First-principles data

compound & space group & system & theory & remark & substitution energy [eV] \\
\hline
As1 B1 Ga1 P1 & R3m & tin-on-gallium substitution, under -1.2% of biaxial strain in the (0001) plane (on the ordered crystal's own axes), 1 in 7 & LDA & doubtful: it includes the strain energy of another functional's geometry & 2.02 \\
CdHgSeTe & P3m1 & Cl substituting for Se (site 1 of 3), 1 in 9 & r2SCAN+rVV10 & - & -0.16 \\